Simulation summary

We ran DFT-r2SCAN on the asymmetric 61.9° grain boundary (1 -5 5)/(-7 -1 1) (Σ17) in fluorite NiSi2 (remark: not checked against measurements) and found that its EGB is 0.85 J m⁻². When Si dangling-bond defect of the N_2O≡Si type near the interface of Si2N2O on Si(001) (3.4 Å into the amorphous Si2N2O from interface 2, total charge 0, reaction: Si-H + H2O → Si-OH + H2) is calculated with r2SCAN+rVV10 + transition-state theory with a kT/h prefactor (remark: one path at one site in one model; not checked against measurements), the log10(kf/s⁻¹) with zero-point energy correction at 125 °C is -7.2, the log10(kf/s⁻¹) with zero-point energy correction at 400 °C is 1.3, the log10(k_reverse [s⁻¹]) at 125 °C, incl. ZPE is -16.6 and the log10(k_reverse [s⁻¹]) at 400 °C, incl. ZPE is -4.3. We ran PBE0-D3(BJ)/SMD//B3LYP-D4 on the aqueous cleavage of the Ge-Si bond of GeHF2-SiH3 (a cluster model of SiGe) by OH⁻ (3 further explicit waters, etchant at 1 mol/L, associative path) (remark: this method missed its lab check; no saddle was found, so a constrained structure stands in for it; in ωB97M-V/SMD it lies below a neighboring minimum, so is no barrier from that side) and found that its Gibbs free energy of the first transition state (Ge-O bond formation) relative to the separated reactants at 25 °C is 32.6 kJ/mol. We ran CCSD(T)//ωB97X-D3(BJ) on the gas-phase dissociative ionization e⁻ + AlH(OMe) → AlH + OCH3⁺ (rearranged) + 2 e⁻ (remark: not checked against measurements) and found that its thermochemical threshold Eth(0 K) is 10.59 eV. When Fd-3m Si_(1−x)Ga_x with x = 0.781% (3.9×10²⁰ substitutional Ga atoms per cm³) (periodic charge-neutral doping, pristine r2SCAN lattice constants, SOC not included) is calculated with LAK on r2SCAN geometries (remark: not checked against measurements), the E_VBM − EF of the pure host at equal hole concentration with a homogeneous compensating background charge is 0.163 eV. We ran PBE0-D3(BJ)//ωB97X-D3(BJ) on the gas-phase dissociative ionization e⁻ + InMe2(NH2) → InMe2 + NH2⁺ + 2 e⁻ (remark: not checked against measurements) and found that its thermochemical threshold Eth(0 K) is 14.23 eV. We ran one-shot HSE06 on r2SCAN+rVV10 orbitals and geometries on a freestanding (110)-oriented monoclinic ZrO2 (P21/c) thin film with a thickness of 8 cation layers (substitutional NH on O sites, 3 per side per 39 Å² cell) (remark: not checked against measurements; sensitive to the arrangement of H; the k-mesh can miss a band edge) and found that its average ionization potential of the two surfaces is 5.71 eV, its EA (average of both surfaces) is 1.12 eV and its calculated band gap (counting any surface states) is 4.59 eV. When an In atom (neighbours O at 2.14, 2.14, 2.19, 2.20 and 2.31 Å; H at 1.86 Å; nearest metal Ga at 3.01 Å; 1.86 Å from the defect) at an O vacancy holding one H (charge +1; as H on metal; the missing O was bonded to 3 In and 1 Ga; nearest metals Ga at 2.1 Å, In at 2.2 Å, In at 2.3 Å, In at 2.6 Å and Zn at 3.6 Å) in a-InGaZnO (In:Ga:Zn = 3:2:1) is calculated with HSE06 on r2SCAN geometries (remark: such values missed their lab check, which had only other elements; a learned potential made the glass), the ¹¹⁵In nuclear quadrupole coupling constant (C_Q) is 197 MHz and the electric field gradient asymmetry parameter is 0.50.